Simulation summary

## zinc-blende GaAs (F-43m), Cu on Ga's site next to Si on As's site, charge -1, atom: As with 1 Cu at 2.35 Å and 3 Ga at 2.43 to 2.46 Å, 2.4 Å from the defect
HSE06 ΔSCF on r²SCAN geometries results
remark: such values missed their lab check; one k-point can split like atoms by about 0.3 eV
ΔBE(As 3d) vs. defect-free bulk: -0.62 eV

## Al2O3 on As-terminated In0.5Ga0.5As(001), As atom (bonded to 1 As at 2.49 Å, 1 Ga at 2.53 Å and 2 In at 2.67 Å; 2.4 Å from the defect's centre; 6.9 Å into the In0.5Ga0.5As from the interface) at a Ga vacancy (charge +1; 8.4 Å into the In0.5Ga0.5As from the interface) in a stack
PBEsol ΔSCF on HSE06 geometries results
remark: atoms' shifts narrowly missed their lab check; one small model of the interface; the alloy is an ordered stand-in; atoms move off their sites
shift in the arsenic 3d core-electron binding energy from its mean inside the pristine In0.5Ga0.5As: 0.45 eV
As 3d binding energy shift due to initial-state effects, relative to the line averaged over the In0.5Ga0.5As interior before the defect is introduced: 0.54 eV
As 3d CLS, final-state term (zero at the mean line inside defect-free In0.5Ga0.5As): -0.09 eV